1. Ta2ZrScC4 (P2/m): r²SCAN net spin moment 0.00 μ_B/atom
2. Ir7Ti9N2 (Pm-3m): r²SCAN (remark: the magnetic order is undecided) net spin moment 0.11 μ_B/atom
3. InTlTeO6 (Cmmm): r²SCAN+rVV10 net spin moment 0.00 μ_B/atom
4. CuBO2 (Fddd): r²SCAN net spin moment 0.00 μ_B/atom
5. pyrochlore V2Ho2O7: HSE06 (remark: 4f moments left out) net spin moment 0.18 μ_B/atom
6. Ba3BiAs3 (P213): r²SCAN+rVV10 net spin moment 0.00 μ_B/atom
7. Ir11Nd2La2 (P-3m1): r²SCAN (remark: 4f moments left out) net spin moment 0.00 μ_B/atom
8. TlF2 (P6_3mc): r²SCAN net spin moment 0.00 μ_B/atom
9. Cs2CuNbTe4 (Fddd): r²SCANh net spin moment 0.00 μ_B/atom
10. Hf11Sc3C13 (R3m): r²SCAN (remark: the magnetic order is undecided) net spin moment 0.03 μ_B/atom
11. Ru2Ag2O7 (Imma): r²SCAN (remark: the magnetic order is undecided) net spin moment 0.11 μ_B/atom
12. ZrHf2N4 (Cmcm): r²SCAN net spin moment 0.00 μ_B/atom
13. palmierite-type Ba3P2O8: r²SCAN net spin moment 0.00 μ_B/atom
14. Ca3SbN (Pm-3m): r²SCAN net spin moment 0.00 μ_B/atom
15. InSb4Te7 (P-3m1): r²SCAN+rVV10 net spin moment 0.00 μ_B/atom
16. In3Ca2Sr2Na3O10 (C2/m): r²SCAN net spin moment 0.00 μ_B/atom
17. TiTa4N3 (R-3m): r²SCAN net spin moment 0.00 μ_B/atom
18. Ga4La3Ba (Pmmn): r²SCAN net spin moment 0.09 μ_B/atom
19. ordered Mg6Zn6InTe6.5Se6.5 (R3): HSEsol net spin moment 0.00 μ_B/atom
20. Mg2P2Se6 (R-3): r²SCAN+rVV10 net spin moment 0.00 μ_B/atom
21. Fe6Ca2O11 (R32): r²SCAN+U (remark: the magnetic order is undecided) net spin moment 0.70 μ_B/atom
22. Ag3AsO4 (P-43n): r²SCAN net spin moment 0.00 μ_B/atom
23. Ga5ZnHfP7 (C222): r²SCAN net spin moment 0.00 μ_B/atom
24. Ta2ScS4 (P2_1/m): r²SCAN net spin moment 0.00 μ_B/atom
25. La7Rh6 (P63/m): r²SCAN net spin moment 0.00 μ_B/atom
26. BiYO4 (P2_1/c): HSE06+D3 net spin moment 0.00 μ_B/atom
27. TiAlGaO5 (Pnma): r²SCAN net spin moment 0.00 μ_B/atom
28. Bi2Pb2O4Te (I4/mmm): r²SCAN+rVV10 net spin moment 0.00 μ_B/atom
29. Li2HgSn2F12 (Cmm2): r²SCAN+rVV10 net spin moment 0.00 μ_B/atom
30. CoSr2Sb2 (I-42d): r²SCAN+rVV10 net spin moment 0.00 μ_B/atom
31. InMn7Ag7EuF48 (P1): r²SCAN+U (remark: the magnetic order is undecided) net spin moment 0.31 μ_B/atom
32. ordered Ge0.6Si0.4 (P4_12_12): r²SCAN+rVV10 net spin moment 0.00 μ_B/atom